Simulation summary

Calculations on Zr₄Zn₃Al (space group P4/mmm) with r²SCAN yield an atomic volume of 19 Å3/atom.
With r2SCAN+rVV10, we obtain for BaZnBiAs (space group I4/mmm) an atomic volume of 28 Å3/atom.
With r²SCAN, we obtain for Sc₂Se (space group Pnma) an atomic volume of 20 Å3/atom.
With r²SCAN, we obtain for Mg₃Co₂Ga₇ (space group C2/c) an atomic volume of 16 Å3/atom.
Calculations on C₁₃H₁₆ClN₃O₂S (space group P1̄) with r2SCAN+rVV10 yield an atomic volume of 10 Å3/atom.
Calculations on ZrAu₂Zn (space group Fm3̄m) with r²SCAN yield an atomic volume of 18 Å3/atom.
With r2SCAN+rVV10, we obtain for Tl3Mg2SnCl9 (space group P-3m1) an atomic volume of 27 Å3/atom.
Calculations on Mg₃RhAg₂ (space group P3̄m1) with r²SCAN yield an atomic volume of 17 Å3/atom.